At the HSE06 at r2SCAN's lattice level, Si on In's site next to a vacancy of Ga in CuAu-I ordered InGaAs2 (P-4m2) (In and Ga in alternate (001) planes (the real alloy is mostly random), charge -2, C1 symmetry, local vibrational mode: the 3rd highest of 3) shows a harmonic wavenumber for a supercell of 64 lattice sites with single-k-point sampling of 343 cm⁻¹.

According to hybrid DFT (HSE06), an O vacancy with added F near the interface of SiO2 on the polar faces of 4H-SiC (model 3) (0.8 Å into the amorphous SiO2 from interface 1, the Si face, (0001), of 4H-SiC against SiO2) (remark: one site in one model; the passivant doesn't stay bonded at the defect; not checked against measurements) has a detachment energy of fluorine as a free atom, with the charge state staying at 0 of 4.29 eV, a binding energy relative to an isolated F atom with the Fermi level at midgap of 4H-SiC (positive = bound) of 4.29 eV and a fluorine binding energy referenced to the isolated atom in the n-type limit (Fermi energy at the CBM of 4H-SiC, positive if favorable) of 5.16 eV.

According to DFT (r2SCAN), an In atom (bonded to 5 O; 2.72 Å from the defect) at interstitial H (charge -1; as a hydroxyl; nearest metals Zn at 2.5 Å, Zn at 2.6 Å, Zn at 2.6 Å, Zn at 2.6 Å and In at 2.7 Å) in amorphous In-Ga-Zn oxide (In:Ga:Zn = 1:1:2) (remark: such values missed their lab check, which had only other elements; a learned potential made the glass; it may ionize in a larger cell; metals trap two of the electrons, and in HSE06 such forms are almost never as stable as charge +1; includes a lasting rearrangement of the glass) has a quadrupole coupling constant C_Q of ¹¹⁵In of 250 MHz and a η (EFG) of 0.84.

At the r2SCAN+rVV10 with HSE06 band edges + a hydrogenic model with r2SCAN's band mass level, the Er(Cd) defect in sphalerite-type CdTe (with chemical potentials relative to the elements of 0 eV for Er and 0 eV for Cd) (remark: the guest's 4f shell is frozen; not checked against measurements) shows a formation energy in the 0 charge state with the Fermi level at the valence band maximum of -0.99 eV.